Simulation summary

At the r2SCAN meta-GGA level, orthorhombic Zr$_4$MoZn$_3$ (Cmmm, No. 65) shows a shear modulus G of 48 GPa and an E-modulus of 127 GPa.
At the r2SCAN meta-GGA level, tetragonal TaPd (P4/nmm, No. 129) shows a shear modulus G of 78 GPa and an E-modulus of 209 GPa.
According to r2SCAN meta-GGA, Yb2Ti2O7 (Fd-3m) has a shear modulus G of 110 GPa and an E-modulus of 280 GPa.
According to r2SCAN+rVV10, AgZn2AlTe4 (I-42m) has a shear modulus G of 21 GPa and an E-modulus of 55 GPa.